Calculated properties

- δ-Pd2Al3, lithium substitutional on palladium (Li_Pd), 1 of 18 replaced: r²SCAN mean density of states in a window of roughly ±0.4 eV centred on EF 0.229 states/eV per atom
- TiNb6Ga (Amm2), manganese substitutional on titanium (Mn_Ti), 1 of 4 replaced: HISS mean density of states in a window of roughly ±0.4 eV centred on EF 0.722 states/eV per atom
- Ca8BiSb5 (I-4), aluminum substitutional on antimony (Al_Sb) (site 1 of 2), 1 of 10 replaced: AM05 mean density of states in a window of roughly ±0.4 eV centred on EF 0.406 states/eV per atom
- Nb4SiC2 (Cmcm), indium substitutional on silicon (In_Si), 1 of 6 replaced: r²SCAN mean density of states in a window of roughly ±0.4 eV centred on EF 0.392 states/eV per atom
- Fe6Co4PdNi (P4mm), manganese substitutional on iron (Mn_Fe) (site 6 of 6), dopant: Mn, 16.7%: PBEsol mean density of states in a window of roughly ±0.4 eV centred on EF 0.942 states/eV per atom, spin polarization around the Fermi energy -42.21 %, net μ_spin per cell 24.67 μ_B, max. atomic spin moment ms 2.977 μ_B
- Ti2Ni2CuAl5 (P4/mbm): HSE12 mean density of states in a window of roughly ±0.4 eV centred on EF 0.245 states/eV per atom
- La6Ir2PtNi (R3), neutral iridium vacancy defect (v_Ir) (next to 6 La and 1 Ni), simulation box of 30 atoms: r2SCAN+rVV10 mean density of states in a window of roughly ±0.4 eV centred on EF 0.827 states/eV per atom
- Mg2Y3ScPd6 (I4mm): PBEsol mean density of states in a window of roughly ±0.4 eV centred on EF 0.500 states/eV per atom, isotropic shear modulus μ (Hill approximation) 34.79 GPa, isotropic Young's modulus in the Voigt–Reuss–Hill (VRH) scheme 93.81 GPa, maximum zone-centre vibrational frequency of the computational cell 275.5 cm⁻¹, formation energy referenced to the P4/mmm phases of MgSc2Pd3 and MgY2Pd3 10.12 meV/atom, Poisson's ratio νH in the Hill approximation 0.348
- AgCu2SbTe4 (I-42m): r²SCAN mean density of states in a window of roughly ±0.4 eV centred on EF 0.285 states/eV per atom
- HfWTi3C5 (R3m), neutral titanium-on-tungsten antisite defect (Ti_W), simulation box of 40 atoms: r2SCAN+SOC mean density of states in a window of roughly ±0.4 eV centred on EF 0.218 states/eV per atom
- V2CuGa (P21/m): PBEsol mean density of states in a window of roughly ±0.4 eV centred on EF 0.685 states/eV per atom, isotropic shear modulus μ (Hill approximation) 62.33 GPa, isotropic Young's modulus in the Voigt–Reuss–Hill (VRH) scheme 165.8 GPa, Poisson's ratio νH in the Hill approximation 0.330, polycrystalline longitudinal sound velocity 5.712 km s⁻¹, vt (polycrystal) 2.877 km s⁻¹
- NbV2Ga2 (P4/mbm), neutral V-on-Nb antisite, 30-atom cell: LDA mean density of states in a window of roughly ±0.4 eV centred on EF 0.649 states/eV per atom